[LDA (VWN)] SnO, free-standing 2D crystal: computed min. direct gap = 3.160 eV
[PET-OMAD-S (machine-learned potential)] Ge₃Si₂ in #160, -0.8% (0001) biaxial strain: E(ε) − E(0) = 1.424 meV/atom, average in-plane normal stress (+ tensile, − compressive) = -1.348 GPa